Q: What does PBEsol on r2SCAN geometries give for Be impurity in tetragonal IrO2 in P42/mnm (rich limits set by the pure elements or spontaneous vacancies, ignoring other compounds) (remark: the same calculation in r2SCAN missed its lab check; this route is in doubt)?
A: The equilibrium activation energy Q for diffusion via Ir vacancies in the Ir-rich limit, measured from its lowest-energy site is 6.66 eV and the equilibrium activation energy Q for diffusion via Ir vacancies in the O-rich limit, measured from its lowest-energy site is 4.01 eV.